Simulation summary

methylated amorphous SiO2 (a model of SiOCH), with 2.8 Si-CH3 and 1.4 OH per nm², carrying the product of O-H* + Mo(MeCp)(CO)2(NO) → O-Mo(CO)2(NO)* + MeCpH, reaction Mo(CO)2(NO)* + H2 → Mo(CO)(NO)(H2)* + CO, 1.45 nm² supercell, gas pressure 10 Pa | transition-state theory on ωB97M-V//r²SCAN+rVV10 (remark: not checked against measurements; a lower path may exist; one patch of a glass that a learned potential made; the slab may have a lower form) | Arrhenius activation energy of the reaction from the adsorbed state (250 °C): 1.52 eV | log10 of the rate constant of the reaction from the adsorbed state in s⁻¹ (250 °C): -1.7 | log10 of the reverse rate constant in s⁻¹ (250 °C): 5.4 | log10 of the reaction probability per collision (250 °C): -16.5
bare W(110) slab, reaction [C4H9S]* + MoO2Br2 → Br* + [C4H9S]MoO2Br at a full inhibitor layer of butanethiol (bound by BuSH → C4H9S* + ½ H2; 6.1 per nm²), 1.48 nm² supercell, gas pressure 10 Pa | transition-state theory on rev-vdW-DF2//r²SCAN+rVV10 (remark: not checked against measurements; from a constrained structure, not a true saddle; the adsorbed precursor is ionized, so this holds only at about one per cell; the top may be a constrained point on the way into the layer; with estimated vibrations) | log10 of the rate constant of the reaction from the adsorbed state in s⁻¹ (400 °C): -12.7
amorphous Si3N4, surface groups: 4.3 NH2/nm² + 4.3 NH/nm², reaction N-H* + Hf(NMe2)4 → N-Hf(NMe2)3* + HNMe2 (Hf(NMe2)4 = tetrakis(dimethylamido)hafnium) at a full inhibitor layer of 1,2-ethanedithiol (bound by ethanedithiol + NH2* → C2H5S2* + NH3; 3.4 per nm²), less one molecule per cell,, 1.16 nm² supercell, gas pressure 10 Pa | transition-state theory on rev-vdW-DF2//r²SCAN+rVV10 (remark: not checked against measurements; its edge-sharing tetrahedra may be unusually reactive; one patch of a glass that a learned potential made; the reference layer relaxed to a lower form; the slab has a lower form; with estimated vibrations) | log10 of the rate constant of the reaction from the adsorbed state in s⁻¹ (250 °C): -10.2
bare Ru(0001), reaction C2H5S* → C2H5* + S* at a full inhibitor layer of diethyl disulfide (bound by Et2S2 → 2 C2H5S*; 2.5 per nm²), 1.57 nm² cell | optB88-vdW//r²SCAN+rVV10 (remark: r2SCAN+rVV10 missed its lab check on layers' densities and losses; the products may lie far above their lowest places) | reaction energy (to the adsorbed products): 0.00 eV
bare Cu(111) slab, reaction [C6H5S]* + Ru(tmm)(CO)3 → [C6H5S]Ru(tmm)(CO)2* + CO (Ru(tmm)(CO)3 = tricarbonyl(trimethylenemethane)ruthenium) at a full inhibitor layer of benzenethiol (bound by PhSH → C6H5S* + ½ H2; 5.4 per nm²), 1.48 nm² supercell, gas pressure 10 Pa | transition-state theory on optB88-vdW//r²SCAN+rVV10 (remark: not checked against measurements; from a constrained structure, not a true saddle; with estimated vibrations) | log10 of the rate constant of the reaction from the adsorbed state in s⁻¹ (250 °C): -81.0
amorphous Ta2O5 (4.7 OH per nm²) that has undergone O-H* + MoOF4 → O-MoOF3* + HF, reaction MoOF3* + H2 → MoHF3(OH)*, 1.27 nm² supercell, gas pressure 10 Pa | transition-state theory on r²SCAN+rVV10 (remark: not checked against measurements; one patch of a glass that a learned potential made; the precursor's own reaction is doubtful; the slab has a lower form; with estimated vibrations) | log10 of the prefactor of the reaction from the adsorbed state in s⁻¹ (250 °C): 11.1 | log10 of the rate constant of the reaction from the adsorbed state in s⁻¹ (250 °C): -10.3
bare TiN(100) surface, reaction CH3S* + H2 → MeSH + H* at a full inhibitor layer of methanethiol (bound by MeSH → CH3S* + ½ H2; 6.2 per nm²), 1.78 nm² supercell, gas pressure 10 Pa | transition-state theory on rev-vdW-DF2//r²SCAN+rVV10 (remark: r2SCAN+rVV10 missed its lab check on layers' densities and losses) | Arrhenius activation energy of the reaction from the adsorbed state (250 °C): 0.86 eV | log10 of the rate constant of the reaction from the adsorbed state in s⁻¹ (250 °C): 4.6 | log10 of the reverse rate constant in s⁻¹ (250 °C): 11.1 | Arrhenius activation energy of desorption of the gaseous product (250 °C): 0.77 eV | log10 of the rate constant of desorption of the gaseous product in s⁻¹ (250 °C): 9.5 | log10 of the reaction probability per collision (250 °C): -12.6
a-HfO2 with an OH site density of 6.7 sites/nm², reaction O-H* + Mo(NtBu)2(NMe2)2 → O-Mo(NtBu)(NHtBu)(NMe2)2* (Mo(NtBu)2(NMe2)2 = bis(tert-butylimido)bis(dimethylamido)molybdenum), 2.39 nm² supercell, gas pressure 10 Pa | transition-state theory on HSE06-D3(BJ)//r²SCAN+rVV10 (remark: r2SCAN+rVV10 missed its lab check on sticking probabilities; one patch of a glass that a learned potential made; the product can fall back, so it assumes a further step that takes 1 s; with estimated vibrations) | log10 of the net rate per site in s⁻¹, ignoring competing reactions (150 °C): 2.8 | log10 of the net rate per site in s⁻¹, ignoring competing reactions (250 °C): -0.9 | log10 of the net rate per site in s⁻¹, ignoring competing reactions (350 °C): -3.9 | log10 of the net rate per site in s⁻¹, ignoring competing reactions (450 °C): -6.1
bare Mo(110) slab, H2 adsorbed on a full inhibitor layer of (diethylamino)trimethylsilane (bound by SiMe3(NEt2) → C4H10N* + SiC3H9*; 1.3 per nm²), 1.54 nm² supercell | optB88-vdW//r²SCAN+rVV10 (remark: r2SCAN+rVV10 missed its lab check on layers' densities and losses) | molecular adsorption energy (negative if bound): -0.12 eV